Q: What does r2SCAN meta-GGA give for the 17 O atoms (those within 4 Å of the defect) at an O vacancy with one H 2.7 Å away (charge -1; as H on metal; the missing O was bonded to 2 In and 1 Zn; the metals nearest to the vacant site are Zn at 1.7 Å, In at 1.7 Å, In at 2.3 Å, Zn at 3.2 Å and In at 3.3 Å) in reduced-density amorphous InGaZnO4 (ρ = 5.53 g cm⁻³) (remark: not checked against measurements; a learned potential made the glass; metals trap two of the electrons, and in HSE06 such forms are almost never as stable as charge +1; without the cell's charged background, about 0.2 eV higher per unit of positive charge)?
A: The mean initial-state O 1s binding-energy shift (relative to the same atoms without the defect) is -0.19 eV.

Q: What does r2SCAN meta-GGA give for the 18 O atoms (those within 4 Å of the defect) at an O vacancy holding two H (charge 0; as two H on metals; the missing O was bonded to 4 In; nearest metals In at 2.2 Å, In at 2.2 Å, In at 2.3 Å, In at 2.4 Å and Ga at 3.7 Å) in amorphous In-Ga mixed oxide with a molar In-to-Ga ratio of 2:1 (remark: not checked against measurements; a learned potential made the glass)?
A: The mean initial-state O 1s binding-energy shift (relative to the same atoms without the defect) is 0.02 eV.

Q: What does r2SCAN meta-GGA give for the 81 O atoms in amorphous In-Zn mixed oxide with a molar In-to-Zn ratio of 1:3 (defect-free, quenched sample 5) (remark: not checked against measurements; a learned potential made the glass)?
A: The mean initial-state O 1s binding-energy shift (of the 4 bonded to 2 In and 1 Zn, relative to the mean of all) is -0.29 eV, the mean initial-state O 1s binding-energy shift (of the 20 bonded to 2 In and 2 Zn, relative to the mean of all) is -0.01 eV, the mean initial-state O 1s binding-energy shift (of the 5 bonded to 3 In and 1 Zn, relative to the mean of all) is -0.01 eV, the mean initial-state O 1s binding-energy shift (of the 24 bonded to 1 In and 3 Zn, relative to the mean of all) is 0.08 eV and the mean initial-state O 1s binding-energy shift (of the 19 bonded to 4 Zn, relative to the mean of all) is 0.04 eV.

Task: estimate the r2SCAN meta-GGA result for the 21 non-hydroxyl O atoms (those within 4 Å of the defect) at an O vacancy holding two H (charge +2; as one H on metal and a hydroxyl; the missing O was bonded to 1 In and 2 Zn; nearest metals Zn at 1.9 Å, Zn at 2.0 Å, In at 2.1 Å, In at 3.3 Å and Ga at 3.4 Å) in non-crystalline In–Ga–Zn oxide with [In]:[Ga]:[Zn] = 3:1:2 (remark: not checked against measurements; a learned potential made the glass; without the cell's charged background, about 0.2 eV higher per unit of positive charge).
Answer: mean initial-state O 1s binding-energy shift (relative to the same atoms without the defect) 0.16 eV

Task: estimate the r2SCAN meta-GGA result for the 9 non-hydroxyl O atoms (those within 4 Å of the defect) at interstitial H (charge -1; as a hydroxyl; nearest metals Ga at 2.5 Å, Ga at 2.6 Å, In at 2.7 Å, In at 3.2 Å and Ga at 3.2 Å) in amorphous In-Ga oxide (In:Ga = 1:2) (remark: not checked against measurements; a learned potential made the glass; metals trap two of the electrons, and in HSE06 such forms are almost never as stable as charge +1; without the cell's charged background, about 0.2 eV higher per unit of positive charge).
Answer: mean initial-state O 1s binding-energy shift (relative to the same atoms without the defect) -0.09 eV

Task: estimate the r2SCAN meta-GGA result for the 22 O atoms (those within 4 Å of the defect) at an O vacancy with one H 3.9 Å away (charge +1; as H on metal; the missing O was bonded to 3 Ga; the metals nearest to the vacant site are Ga at 1.8 Å, Ga at 2.1 Å, Ga at 2.4 Å, Ga at 2.9 Å and Ga at 3.2 Å) in amorphous Ga-Zn mixed oxide with a molar Ga-to-Zn ratio of 5:1 (remark: not checked against measurements; a learned potential made the glass; without the cell's charged background, about 0.2 eV higher per unit of positive charge).
Answer: mean initial-state O 1s binding-energy shift (relative to the same atoms without the defect) 0.18 eV

Q: What does r2SCAN meta-GGA give for the 10 O atoms (those within 4 Å of the defect) at an O vacancy holding one H (charge -1; as H on metal; the missing O was bonded to 2 Ga and 1 Zn; nearest metals Ga at 1.6 Å, Zn at 2.0 Å, Ga at 2.9 Å, Zn at 3.0 Å and Zn at 3.3 Å) in amorphous Ga-Zn mixed oxide with a molar Ga-to-Zn ratio of 1:5 (remark: not checked against measurements; a learned potential made the glass; metals trap two of the electrons, and in HSE06 such forms are almost never as stable as charge +1; without the cell's charged background, about 0.2 eV higher per unit of positive charge)?
A: The mean initial-state O 1s binding-energy shift (relative to the same atoms without the defect) is -0.04 eV.

Task: estimate the r2SCAN meta-GGA result for the 10 non-hydroxyl O atoms (those within 4 Å of the defect) at interstitial H (charge -1; as a hydroxyl; nearest metals In at 2.6 Å, In at 2.8 Å, In at 2.8 Å, In at 2.8 Å and In at 3.2 Å) in amorphous In-Zn oxide (In:Zn = 2:1) (remark: not checked against measurements; a learned potential made the glass; it may ionize in a larger cell; metals trap two of the electrons, and in HSE06 such forms are almost never as stable as charge +1; includes a lasting rearrangement of the glass; without the cell's charged background, about 0.2 eV higher per unit of positive charge).
Answer: mean initial-state O 1s binding-energy shift (relative to the same atoms without the defect) -0.13 eV

Q: What does r2SCAN meta-GGA give for the 17 O atoms (those within 4 Å of the defect) at an O vacancy holding two H (charge 0; as two H on metals; the missing O was bonded to 2 In and 1 Zn; nearest metals Zn at 2.0 Å, In at 2.1 Å, Zn at 2.9 Å, In at 3.1 Å and Zn at 3.4 Å) in non-crystalline In–Ga–Zn oxide with [In]:[Ga]:[Zn] = 2:1:2 (remark: not checked against measurements; a learned potential made the glass; includes a lasting rearrangement of the glass)?
A: The mean initial-state O 1s binding-energy shift (relative to the same atoms without the defect) is 0.03 eV.

Q: What does r2SCAN meta-GGA give for the 102 O atoms in amorphous In-Zn mixed oxide with a molar In-to-Zn ratio of 5:1 (defect-free, quenched sample 3) (remark: not checked against measurements; a learned potential made the glass)?
A: The mean initial-state O 1s binding-energy shift (of the 7 bonded to 2 In and 1 Zn, relative to the mean of all) is -0.27 eV, the mean initial-state O 1s binding-energy shift (of the 6 bonded to 2 In and 2 Zn, relative to the mean of all) is 0.04 eV, the mean initial-state O 1s binding-energy shift (of the 19 bonded to 3 In, relative to the mean of all) is -0.28 eV, the mean initial-state O 1s binding-energy shift (of the 16 bonded to 3 In and 1 Zn, relative to the mean of all) is 0.18 eV, the mean initial-state O 1s binding-energy shift (of the 47 bonded to 4 In, relative to the mean of all) is 0.08 eV and the mean initial-state O 1s binding-energy shift (of the 4 bonded to 1 In and 3 Zn, relative to the mean of all) is 0.18 eV.

Task: estimate the r2SCAN meta-GGA result for the 17 O atoms (those within 4 Å of the defect) at an O vacancy holding one H (charge -1; as H on metal; the missing O was bonded to 3 Ga; nearest metals Ga at 1.4 Å, Ga at 1.5 Å, Ga at 2.6 Å, Ga at 2.8 Å and Ga at 3.4 Å) in Ga2O3 with an amorphous structure (remark: not checked against measurements; a learned potential made the glass; the structure isn't a minimum in HSE06; metals trap two of the electrons; without the cell's charged background, about 0.2 eV higher per unit of positive charge).
Answer: mean initial-state O 1s binding-energy shift (relative to the same atoms without the defect) -0.17 eV

Q: What does r2SCAN meta-GGA give for the 13 O atoms (those within 4 Å of the defect) at interstitial H (charge -1; as H on metal; nearest metals Zn at 1.7 Å, Zn at 2.0 Å, In at 2.4 Å, In at 2.8 Å and Ga at 3.6 Å) in amorphous In-Ga-Zn oxide (In:Ga:Zn = 2:3:1) (remark: not checked against measurements; a learned potential made the glass; usually not the lowest form at this charge; includes a lasting rearrangement of the glass; without the cell's charged background, about 0.2 eV higher per unit of positive charge)?
A: The mean initial-state O 1s binding-energy shift (relative to the same atoms without the defect) is 0.04 eV.

Q: What does r2SCAN meta-GGA give for the 102 O atoms in non-crystalline In–Ga–Zn oxide with [In]:[Ga]:[Zn] = 1:4:1 (defect-free, quenched sample 7) (remark: not checked against measurements; a learned potential made the glass)?
A: The mean initial-state O 1s binding-energy shift (of the 3 bonded to 2 In and 1 Ga, relative to the mean of all) is 0.07 eV, the mean initial-state O 1s binding-energy shift (of the 4 bonded to 2 In and 2 Ga, relative to the mean of all) is 0.34 eV, the mean initial-state O 1s binding-energy shift (of the 6 bonded to 2 In, 1 Ga and 1 Zn, relative to the mean of all) is 0.08 eV, the mean initial-state O 1s binding-energy shift (of the 17 bonded to 1 In and 2 Ga, relative to the mean of all) is -0.10 eV, the mean initial-state O 1s binding-energy shift (of the 6 bonded to 1 In, 2 Ga and 1 Zn, relative to the mean of all) is 0.28 eV and the mean initial-state O 1s binding-energy shift (of the 10 bonded to 1 In, 1 Ga and 1 Zn, relative to the mean of all) is -0.39 eV.

Q: What does r2SCAN meta-GGA give for the 14 O atoms (those within 4 Å of the defect) at an O vacancy holding one H (charge -1; as H on metal; the missing O was bonded to 3 Ga; nearest metals Ga at 1.2 Å, Ga at 1.8 Å, Ga at 2.8 Å, Ga at 2.9 Å and Zn at 3.5 Å) in amorphous Ga-Zn oxide (Ga:Zn = 2:1) (remark: not checked against measurements; a learned potential made the glass; metals trap two of the electrons; without the cell's charged background, about 0.2 eV higher per unit of positive charge)?
A: The mean initial-state O 1s binding-energy shift (relative to the same atoms without the defect) is -0.05 eV.

Task: estimate the r2SCAN meta-GGA result for the 11 O atoms (those within 4 Å of the defect) at an O vacancy (charge +2; the missing O was bonded to 1 In and 3 Zn; nearest metals Zn at 1.8 Å, Zn at 2.0 Å, Zn at 2.2 Å, In at 2.4 Å and Ga at 3.5 Å) in non-crystalline In–Ga–Zn oxide with [In]:[Ga]:[Zn] = 1:1:4 (remark: not checked against measurements; a learned potential made the glass; without the cell's charged background, about 0.2 eV higher per unit of positive charge).
Answer: mean initial-state O 1s binding-energy shift (relative to the same atoms without the defect) 0.11 eV